Co2Pt2Ni3 (C2/m, #12)
functional: HSE03
remark: doubtful: it relaxed to a cell whose proportions differ from the given one's by over 8%
atomic volume: 13.0 Å^3/atom

KNaPH (P3m1, #156), +3% [11-20] uniaxial strain
functional: r2SCAN
atomic volume: 23.4 Å^3/atom

Nb3SnS5Se3 (P3m1, #156), at 1.5 GPa
functional: rev-vdW-DF2
atomic volume: 20.4 Å^3/atom

VNi (Pmma, #51)
functional: r2SCAN+rVV10
atomic volume: 11.5 Å^3/atom